DFT results

Formula	System	Method	Remark	Result
SiH2OCH(CH2N(CH3)2)(CH3) on Cu(111)	-	r2SCAN+rVV10//rev-vdW-DF2	the same calculation in rev-vdW-DF2 missed its lab check	ΔEf (references: CH4(g), NH3(g), H2O(g), SiH4(g), H2(g)) 2.81 eV
reaction ZrI2* + H* → ZrI* + HI* on Si-terminated ZrSi2(021) (axes c < a < b)	-	harmonic transition-state theory on r2SCAN+rVV10//rev-vdW-DF2	the same calculation in rev-vdW-DF2 missed its lab check on barriers; probably too high; only an estimate, as no saddle converged	lg(kf/s⁻¹) at 200 °C, site-normalised, unit coverages -12.6; lg(kf/s⁻¹) at 300 °C, site-normalised, unit coverages -7.9; lg(kf/s⁻¹) at 400 °C, site-normalised, unit coverages -4.5; lg(k_rev/s⁻¹) at 300 °C, site-normalised, unit coverages 10.6
hydroxylated α-Al2O3(0001) surface with 15.3 bridging OH groups per nm²	band of the O-H stretch of hydrogen-bonded OH bonded to two Al (the 2nd highest in wavenumber of 3 such; 3 modes per cell) at the reacting site after the step O-H* + MoF6 → O-MoF5* + HF, 1.4 nm² surface cell	rev-vdW-DF2	not checked against measurements; the product may have lower forms	integrated IR absorption intensity per cell, polarised along the surface normal 81 km/mol
SiO2(101) (α-cristobalite, 4.9 single silanols/nm²)	reaction O-SiHCl2* + H → O-SiHCl* + HCl (ligand's removal by a hydrogen atom; following O-H* + SiHCl3 → O-SiHCl2* + HCl; the grafted Si is bonded to one O of the surface), cell area 1.63 nm²	r2SCAN+rVV10	-	saddle-point distance R(H···Cl) of the bond formed in the reaction 1.49 angstrom; saddle-point distance R(Si···Cl) of the bond broken in the reaction 2.37 angstrom; lower limit of the transition-state imaginary vibrational frequency 344 cm^-1